Task: estimate the r2SCAN meta-GGA result for SrMg<sub>2</sub>TeO<sub>6</sub> (space group R-3) (remark: without LO-TO splitting).
Answer: highest-frequency Γ mode without LO–TO splitting 749 cm-1

Task: estimate the DFT (PBEsol) result for ScInGa2N4 (space group P2/m) (+3% uniaxial strain along [001], other dimensions held).
Answer: strain energy per atom 10.29 meV atom⁻¹ and stress along the uniaxial loading direction (positive for tension) 10.65 GPa